DFT results

Compound & Symmetry & System & Functional & Result \\
\hline
Hf₂Ga₃Sb & Cmcm & (010)-oriented surface & r2SCAN meta-GGA & work function 4.39 eV \\
ordered Na₂Mg₀.₅Hg₀.₅F₄ & Immm & - & r²SCAN+rVV10 & volumetric mass density 3.94 g/cm3; energy relative to competing phases 68 meV per atom; cohesion energy 3.84 eV atom⁻¹ \\
Pd₂In₃ & P3̄m1 & (011̄1)-oriented surface & learned potential, on a structure that it relaxed and DFT didn't & ΔE_ads of C* (MLFF energy, MLFF-optimised geometry) 4.62 eV; MLIP adsorption energy of CH₃ (MLIP-relaxed structure) 0.78 eV; carbon adsorption energy minus CH₃ adsorption energy, relaxed and evaluated with a machine-learning interatomic potential 3.84 eV \\
MgCu2-type BaPt₂ & - & (111)-oriented surface & r2SCAN meta-GGA & surface energy γ 0.90 J m-2 \\
CaAu₂ & Imma & (011)-oriented surface & r²SCAN+rVV10 & surface energy γ 0.93 J m-2 \\
CdTe: CdTe with 1 In and 1 P added, and 1 Cd and 2 Te removed, in charge state −2, structure bced7d & - & - & r2SCAN meta-GGA & total energy change from the initial state -0.03 eV \\
BaLa3SnSb & P4/nmm & - & GGA-PBE & formation energy -0.72 eV atom⁻¹ \\
LaCuGaGe₂ & I4mm & - & r2SCAN meta-GGA & formation energy -0.53 eV atom⁻¹ \\